{"compound": "Pd6SnSb2 (palladium tin antimonide)", "space_group": "P-62m", "system": "(10-10) surface plane, 12.9 Å film", "method": "r²SCAN+SOC", "work function [eV]": 4.62}
{"compound": "Nb7Rh6 intermetallic", "space_group": "R-3m", "system": "(10-11) surface plane, 13.3 Å film", "method": "r2SCAN meta-GGA", "work function [eV]": 4.21}
{"compound": "PtS4Se2Ta2", "space_group": "C2/m", "system": "freestanding sheet, 2 layers", "method": "rVV10", "work function [eV]": 5.29}
{"compound": "Ru4Ni3 intermetallic", "system": "(100) surface slab, about 8 Å thick ({221} on the underlying cubic axes), with Rh for the outermost Ru", "method": "DFT (PBEsol)", "work function [eV]": 4.77}
{"compound": "Ga7Al3 intermetallic", "space_group": "C2/m", "system": "(110) surface plane, 15.3 Å film", "method": "DFT-LDA", "work function [eV]": 4.41}
{"compound": "InGa3 intermetallic", "system": "(100) surface slab, about 8 Å thick ({110} on the underlying tetragonal axes), with Zn for the outermost Ga", "method": "HISS", "work function [eV]": 4.35}
{"compound": "IrIn intermetallic", "space_group": "C2/m", "system": "(010) surface plane, 6.7 Å film", "method": "DFT (PBEsol)", "work function [eV]": 4.74}
{"compound": "Zr4TiN5 (zirconium titanium nitride)", "space_group": "I4/m", "system": "(110) surface plane, 10.0 Å film", "method": "r²SCAN+SOC", "work function [eV]": 2.24}
{"compound": "HfZr2Ga2 intermetallic", "space_group": "P4/mbm", "system": "(100) surface plane, 10.8 Å film", "method": "HSE06 hybrid DFT", "work function [eV]": 3.81}
{"compound": "Sc3S2 (scandium sulfide)", "space_group": "R-3c", "system": "(0001) surface plane, 11.7 Å film", "method": "mBEEF", "work function [eV]": 4.20}
{"compound": "LaPdCuGa intermetallic", "space_group": "R3m", "system": "(11-20) surface plane, 4.3 Å film", "method": "HSE06 hybrid DFT", "work function [eV]": 3.70}
{"compound": "SrCaAu2Zn2 intermetallic", "space_group": "P-3m1", "system": "(11-20) surface plane, 9.0 Å film", "method": "r2SCAN meta-GGA", "work function [eV]": 3.19}
{"compound": "Ti4TaRu intermetallic", "space_group": "C2/m", "system": "(010) surface plane, 6.7 Å film", "method": "HSE06 hybrid DFT", "work function [eV]": 4.51}
{"compound": "PdPtSb2 (palladium platinum antimonide)", "space_group": "P-3m1", "system": "(10-10) surface plane, 3.6 Å film", "method": "HSE06 hybrid DFT", "work function [eV]": 5.28}
{"compound": "TaNi2Te3", "space_group": "P21/m", "system": "sheet, 1 layer", "method": "HSE06+D3(BJ)", "work function [eV]": 4.78}
{"compound": "beta-BW (100)", "space_group": "Cmcm", "system": "9.5 Å film", "method": "HSE06 hybrid DFT", "work function [eV]": 4.76}